Simulation summary

compound & system & theory & remark & dissociation energy at 0 K [eV] \\
\hline
WCl$_3$(NH$_2$) + Cl channel of gas-phase WCl$_4$(NH$_2$) dissociation & - & PBE0-D3(BJ)//ωB97X-D3(BJ) & not checked against measurements & 3.38 \\
gas-phase dissociation Hf(MeCp)2(OMe) → Hf(MeCp)(OMe) + MeCp & - & ωB97M-V//ωB97X-D3(BJ) & not checked against measurements; spin-contaminated & 4.33 \\
gas-phase dissociation tBuOH → OtBu + H & parent molecule: tert-butanol & PBE0-D3(BJ)//ωB97X-D3(BJ) & not checked against measurements & 4.29 \\
TaOI + O channel of gas-phase TaO$_2$I dissociation & - & ωB97M-V//ωB97X-D3(BJ) & not checked against measurements; a ground state's spin is unsure & 6.94 \\
gas-phase dissociation Fe(OH)(Me-amd) → Fe(Me-amd) + OH & Me-amd: N,N'-dimethylacetamidinato & ωB97M-V//ωB97X-D3(BJ) & not checked against measurements; a ground state's spin is unsure & 4.83 \\
the gas-phase dissociation SnF → Sn + F & - & ωB97M-V//ωB97X-D3(BJ) & not checked against measurements; an atom's spin-orbit lowering may be too small & 4.93 \\
PbOCl + Cl channel of gas-phase PbOCl$_2$ dissociation & - & ωB97M-V//ωB97X-D3(BJ) & not checked against measurements & 1.56 \\
the gas-phase dissociation Zr(CH2tBu)Cl3 → ZrCl3 + CH2tBu & - & PBE0-D3(BJ)//ωB97X-D3(BJ) & not checked against measurements & 2.84 \\